{"formula": "CH3CH2CH3 adsorbed on Si-terminated IrSi(011) (axes b < a < c)", "xc": "rev-vdW-DF2", "d_C–C of the adsorbed species [Å]": 1.52}
{"formula": "Al(Me-amd)(CH3) surface species on Al/Rh-terminated RhAl(110)", "case": "Me-amd: N,N'-dimethylacetamidinate", "xc": "rev-vdW-DF2", "d_C–C of the adsorbed species [Å]": 1.49}
{"formula": "cyclo[CH2CH2CH2CH2CH2CH2] adsorbed on Al-terminated γ-TiAl(110)", "xc": "rev-vdW-DF2", "d_C–C of the adsorbed species [Å]": 1.53}
{"formula": "CH3CH2CH2CH3 on CsCl-structured RuSi(110), mixed Ru/Si termination", "xc": "rev-vdW-DF2", "d_C–C of the adsorbed species [Å]": 1.52}
{"formula": "Ta(C2H5)I4 adsorbed on Al-terminated Al3Ta(110)", "xc": "rev-vdW-DF2", "d_C–C of the adsorbed species [Å]": 1.54, "length of the longest Ta-I bond within the adsorbed species [Å]": 3.22}
{"formula": "Al(Me-amd)(CH3) adsorbed on Al-terminated θ-CuAl2(001)", "case": "Me-amd: N,N'-dimethylacetamidinate", "xc": "rev-vdW-DF2", "d_C–C of the adsorbed species [Å]": 1.52}
{"formula": "CH3CH(CH3)CH3 adsorbed on the Si-terminated (112) surface of tetragonal WSi2", "xc": "rev-vdW-DF2", "d_C–C of the adsorbed species [Å]": 1.53}
{"formula": "AlH(N,N′-dimethylacetamidinate) adsorbed on Al/Ir-terminated IrAl(110)", "case": "Me-amd: N,N'-dimethylacetamidinate", "xc": "rev-vdW-DF2", "remark": "a bond is so stretched that an adsorbate may be little more than its pieces", "d_C–C of the adsorbed species [Å]": 1.49}
{"formula": "CH3CH(CH3)CH3 adsorbed on the Al-terminated Al3Ti(110) surface", "xc": "rev-vdW-DF2", "d_C–C of the adsorbed species [Å]": 1.53}
{"formula": "Ni(Me-amd) adsorbed on Al/Ni-terminated NiAl(110) precovered with 5.3 Al(CH3) per nm²", "case": "0.94 nm² cell, Me-amd: N,N'-dimethylacetamidinate", "xc": "rev-vdW-DF2", "remark": "an adsorbed state may be short-lived", "d_C–C of the adsorbed species [Å]": 1.50}
{"formula": "SiIN(C(CH3)(NCH3))(CH3) adsorbed on Sc/Si-terminated ScSi(010) (axes c < a < b)", "xc": "rev-vdW-DF2", "remark": "the program warned about an electronic state; some starts fell apart, so it may be short-lived", "d_C–C of the adsorbed species [Å]": 1.53, "N–Si bond length in the adsorbate [Å]": 1.79, "Si–I bond length in the adsorbate [Å]": 2.87}
{"formula": "BHN(C(CH3)(NCH3))(CH3) adsorbed on Ni(111)", "xc": "rev-vdW-DF2", "d_C–C of the adsorbed species [Å]": 1.51}
{"formula": "CH3CH2CH2CH3* on Rh(211)", "xc": "rev-vdW-DF2", "d_C–C of the adsorbed species [Å]": 1.52}
{"formula": "c-[CH2CH2CH2CH2CH2CH2] adsorbed on RuAl(100) with Al termination", "xc": "rev-vdW-DF2", "d_C–C of the adsorbed species [Å]": 1.53}
{"formula": "Ni(tmeda)Cl adsorbed on Ni/Si-terminated NiSi(111)", "case": "tmeda: tetramethylethylenediamine", "xc": "rev-vdW-DF2", "d_C–C of the adsorbed species [Å]": 1.52, "Ni–Cl bond length in the adsorbate [Å]": 2.38}